DFT results

Hf4SSeTe6 (Pm) / HSE06+D3(BJ) / theoretical maximum bandgap in the neighbourhood of the Fermi energy 0.373 eV / theoretical energy separation between the highest filled and lowest empty states 0.373 eV
Sb2Se2Te (R-3m), C substitutional on Se, 1 in 14 / r2SCAN0 / theoretical maximum bandgap in the neighbourhood of the Fermi energy 0.872 eV
TaAlSi(0001) (P3212), 9.0 Å film / HSE06 / electronic density of states near the Fermi level (within about 0.2 eV) 0.341 states/eV per atom
Ta2RuCoSi2 (R-3m) / r2SCAN / lattice parameter along the a axis 3.932 Å / cell parameter along the c axis 21.72 Å